Computed values

- gas-phase dissociation InEt2⁺ → InEt + C2H5⁺: ωB97M-V//ωB97X-D3(BJ) (remark: not checked against measurements) dissociation energy at 0 K 3.24 eV
- RuClBr₂⁺ formation from gaseous RuClBr₃⁺ by neutral loss of Br: ωB97M-V//ωB97X-D3(BJ) (remark: not checked against measurements; a ground state's spin is unsure) dissociation energy at 0 K 1.89 eV
- the gas-phase dissociation C2HF3⁺ → C2F3 + H⁺, parent molecule: trifluoroethylene: ωB97M-V//ωB97X-D3(BJ) (remark: not checked against measurements) dissociation energy at 0 K 8.67 eV
- the gas-phase dissociation MnCp(NH2)⁺ → Mn(NH2) + Cp⁺: ωB97M-V//ωB97X-D3(BJ) (remark: not checked against measurements; a ground state's spin is unsure) dissociation energy at 0 K 4.50 eV
- gas-phase dissociation WO(OMe)⁻ → WO + OCH3⁻: ωB97M-V//ωB97X-D3(BJ) (remark: not checked against measurements; a ground state's spin is unsure) dissociation energy at 0 K 4.33 eV
- gas-phase dissociation Co(OMe)2⁻ → Co(OMe)⁻ + OCH3: ωB97M-V//ωB97X-D3(BJ) (remark: not checked against measurements) dissociation energy at 0 K 3.85 eV
- gas-phase dissociation PCl2(SMe)⁺ → PCl2 + SMe⁺: ωB97M-V//ωB97X-D3(BJ) (remark: not checked against measurements) dissociation energy at 0 K 2.90 eV
- gas-phase fragmentation of precursor ion CuF(NH₂)⁺ to product ion CuF⁺ and neutral NH₂: ωB97M-V//ωB97X-D3(BJ) (remark: not checked against measurements; a ground state's spin is unsure) dissociation energy at 0 K 3.08 eV
- gas-phase dissociation InH(NMe2)2⁻ → InH(NMe2) + NMe2⁻: ωB97M-V//ωB97X-D3(BJ) (remark: not checked against measurements) dissociation energy at 0 K 2.61 eV
- the gas-phase dissociation BiMe3⁺ → BiMe2⁺ + CH3: ωB97M-V//ωB97X-D3(BJ) (remark: not checked against measurements) dissociation energy at 0 K 1.35 eV
- gas-phase dissociation Ta(vinyl)F4⁺ → Ta(vinyl)F3 + F⁺: ωB97M-V//ωB97X-D3(BJ) (remark: not checked against measurements) dissociation energy at 0 K 13.72 eV
- gas-phase dissociation GeH2(OMe2)⁺ → GeH2 + Me2O⁺: ωB97M-V//ωB97X-D3(BJ) (remark: not checked against measurements) dissociation energy at 0 K 3.06 eV
- gas-phase dissociation GeMe2Et⁺ → GeMe2 + C2H5⁺: ωB97M-V//ωB97X-D3(BJ) (remark: not checked against measurements; a structure keeps a stray imaginary mode) dissociation energy at 0 K 3.67 eV
- the gas-phase dissociation GeF2Br⁻ → GeF2 + Br⁻: ωB97M-V//ωB97X-D3(BJ) (remark: not checked against measurements) dissociation energy at 0 K 1.56 eV
- gas-phase dissociation P(tBu)⁺ (rearranged) → P + tBu⁺: ωB97M-V//ωB97X-D3(BJ) (remark: not checked against measurements; unsure, as CCSD(T) disagrees) dissociation energy at 0 K 2.07 eV
- gas-phase dissociation MoCp(OMe)⁻ → Mo(OMe) + Cp⁻: ωB97M-V//ωB97X-D3(BJ) (remark: not checked against measurements) dissociation energy at 0 K 2.83 eV
- the gas-phase dissociation Ta(SiMe3)Cl4⁺ (rearranged) → Ta(SiMe3)Cl3 + Cl⁺: ωB97M-V//ωB97X-D3(BJ) (remark: not checked against measurements) dissociation energy at 0 K 9.77 eV
- gas-phase dissociation LaEtCl2⁻ → LaEtCl + Cl⁻: ωB97M-V//ωB97X-D3(BJ) (remark: not checked against measurements) dissociation energy at 0 K 2.76 eV
- gas-phase dissociation LaH(vinyl)2⁺ (rearranged) → LaH(vinyl) + C2H3⁺: ωB97M-V//ωB97X-D3(BJ) (remark: not checked against measurements) dissociation energy at 0 K 6.89 eV
- the gas-phase dissociation Si(OSiH3)⁻ → Si + SiH3O⁻: ωB97M-V//ωB97X-D3(BJ) (remark: not checked against measurements) dissociation energy at 0 K 2.72 eV
- gas-phase NCO elimination from SiH₂(NCO)⁻ yielding SiH₂⁻: ωB97M-V//ωB97X-D3(BJ) (remark: not checked against measurements) dissociation energy at 0 K 4.84 eV
- gas-phase dissociation MoCpH(CO)⁻ → MoCp(CO) + H⁻: ωB97M-V//ωB97X-D3(BJ) (remark: not checked against measurements; a ground state's spin is unsure) dissociation energy at 0 K 3.27 eV
- gas-phase dissociation HiPr-fmd⁺ → (CH3)2CHNHCHNC(CH3)2 + H⁺, parent molecule: N,N'-diisopropylformamidine: ωB97M-V//ωB97X-D3(BJ) (remark: not checked against measurements) dissociation energy at 0 K 9.18 eV
- the gas-phase dissociation InEt⁻ → In + C2H5⁻: ωB97M-V//ωB97X-D3(BJ) (remark: not checked against measurements; more diffuse functions might bind the anion more) dissociation energy at 0 K 2.34 eV
- gas-phase dissociation Ti(CF3)(OMe)3⁺ → Ti(OMe)3 + CF3⁺: ωB97M-V//ωB97X-D3(BJ) (remark: not checked against measurements) dissociation energy at 0 K 2.61 eV
- gas-phase dissociation Mg(tBu)Cl⁻ → Mg(tBu) + Cl⁻: ωB97M-V//ωB97X-D3(BJ) (remark: not checked against measurements) dissociation energy at 0 K 1.85 eV
- the gas-phase dissociation SeOF⁻ → SeF + O⁻: ωB97M-V//ωB97X-D3(BJ) (remark: not checked against measurements) dissociation energy at 0 K 4.54 eV
- gas-phase dissociation InH3(OMe2)⁻ (in loosely held pieces) → InH2(OMe2) + H⁻: ωB97M-V//ωB97X-D3(BJ) (remark: not checked against measurements) dissociation energy at 0 K 2.54 eV
- gas-phase dissociation n-Si4H10⁻ → SiH3SiHSiH2SiH3⁻ + H, parent molecule: tetrasilane: ωB97M-V//ωB97X-D3(BJ) (remark: not checked against measurements) dissociation energy at 0 K 1.42 eV
- the gas-phase dissociation LaMe2(OH)⁺ → LaMe(OH)⁺ + CH3: ωB97M-V//ωB97X-D3(BJ) (remark: not checked against measurements) dissociation energy at 0 K 0.58 eV
- gas-phase dissociation FeCpEt(CO)⁺ → FeCp(CO) + C2H5⁺: ωB97M-V//ωB97X-D3(BJ) (remark: not checked against measurements) dissociation energy at 0 K 3.02 eV
- bond cleavage in isolated Mn(OAc)₂⁻ giving Mn(OAc) + OAc⁻: ωB97M-V//ωB97X-D3(BJ) (remark: not checked against measurements; a ground state's spin is unsure) dissociation energy at 0 K 1.96 eV